DFT results

Q: What does r²SCAN give for KY₂SbSe₂ (space group P3̄m1)?
A: The calculated VBM–CBM gap is 0.60 eV.

Task: estimate the r²SCAN result for L12 TiRh₃.
Answer: calculated VBM–CBM gap 0.00 eV
Experimentally, it has a band gap of 0 eV (a metal, no gap).